Computed values

1. amorphous InGaZnO4 of low density (4.75 g/cm³), O atom (bonded to 2 In and 1 Ga; 2.86 Å from the defect) at an O vacancy (charge 0; the missing O was bonded to 2 In and 1 Ga; nearest metals In at 1.7 Å, Ga at 1.7 Å, In at 1.8 Å, Zn at 3.4 Å and In at 3.8 Å): r2SCAN meta-GGA (remark: such values missed their lab check; a learned potential made the glass) ¹⁷O QCC (C_Q) 5.34 MHz, η (EFG) 0.13